Calculated properties

r2SCAN meta-GGA run on Ca-Pd-Ag compound CaPd₂Ag₁₀ (Fmmm, No. 69) finished: imaginary part of the interband dielectric function at 3 eV = 5.7, imaginary part of the interband dielectric function at 5 eV = 3.7
r2SCAN meta-GGA run on zirconium tin sulfide (Zr₃SnS) (Pnma, No. 62) finished: imaginary part of the interband dielectric function at 3 eV = 14, imaginary part of the interband dielectric function at 5 eV = 8.5
r2SCAN meta-GGA run on Ba-In compound BaIn (I4/mmm, No. 139) finished: imaginary part of the interband dielectric function at 0.5 eV = 35, imaginary part of the interband dielectric function at 0.75 eV = 29, imaginary part of the interband dielectric function at 1 eV = 20, imaginary part of the interband dielectric function at 1.25 eV = 25, imaginary part of the interband dielectric function at 1.5 eV = 24, imaginary part of the interband dielectric function at 2 eV = 12
r2SCAN meta-GGA run on Cr-Co-Ga compound CrCo₅Ga₄ (P4/mmm, No. 123) finished: imaginary part of the interband dielectric function at 0.5 eV = 51, imaginary part of the interband dielectric function at 0.75 eV = 36, imaginary part of the interband dielectric function at 1 eV = 27, imaginary part of the interband dielectric function at 1.25 eV = 27, imaginary part of the interband dielectric function at 1.5 eV = 22, imaginary part of the interband dielectric function at 2 eV = 17
r2SCAN meta-GGA run on Ca-Ag-Zn-Al compound Ca₂Ag₃Zn₄Al (P-4m2, No. 115) finished: imaginary part of the interband dielectric function at 3 eV = 4.3, imaginary part of the interband dielectric function at 5 eV = 3.9
r2SCAN meta-GGA run on Cs-Au-Tl compound Cs₄Au₃Tl (Pmm2, No. 25) finished: imaginary part of the interband dielectric function at 3 eV = 4.2, imaginary part of the interband dielectric function at 5 eV = 3.4
r2SCAN meta-GGA run on TiNbPt2 (P4/mmm) finished: imaginary part of the interband dielectric function at 0.5 eV = 19, imaginary part of the interband dielectric function at 0.75 eV = 21, imaginary part of the interband dielectric function at 1 eV = 29, imaginary part of the interband dielectric function at 1.25 eV = 37, imaginary part of the interband dielectric function at 1.5 eV = 43, imaginary part of the interband dielectric function at 2 eV = 26
r2SCAN meta-GGA run on copper cobalt iridium sulfide (CuCoIrS₄) (Imma, No. 74) finished: imaginary part of the interband dielectric function at 3 eV = 9.0, imaginary part of the interband dielectric function at 5 eV = 5.3
r2SCAN meta-GGA run on SrAu3 (Pnma) finished: imaginary part of the interband dielectric function at 3 eV = 8.3, imaginary part of the interband dielectric function at 5 eV = 4.9
r2SCAN meta-GGA run on La-Y compound La₂Y (P-3m1, No. 164) finished: imaginary part of the interband dielectric function at 0.5 eV = 52, imaginary part of the interband dielectric function at 0.75 eV = 45, imaginary part of the interband dielectric function at 1 eV = 37, imaginary part of the interband dielectric function at 1.25 eV = 35, imaginary part of the interband dielectric function at 1.5 eV = 30, imaginary part of the interband dielectric function at 2 eV = 23
r2SCAN meta-GGA run on Ti2NbRh (P4/mmm) finished: imaginary part of the interband dielectric function at 0.5 eV = 82, imaginary part of the interband dielectric function at 0.75 eV = 65, imaginary part of the interband dielectric function at 1 eV = 61, imaginary part of the interband dielectric function at 1.25 eV = 42, imaginary part of the interband dielectric function at 1.5 eV = 29, imaginary part of the interband dielectric function at 2 eV = 21
r2SCAN meta-GGA run on Ca-Rh-Ga compound CaRhGa₃ (I4mm, No. 107) finished: imaginary part of the interband dielectric function at 0.5 eV = 51, imaginary part of the interband dielectric function at 0.75 eV = 49, imaginary part of the interband dielectric function at 1 eV = 42, imaginary part of the interband dielectric function at 1.25 eV = 36, imaginary part of the interband dielectric function at 1.5 eV = 30, imaginary part of the interband dielectric function at 2 eV = 14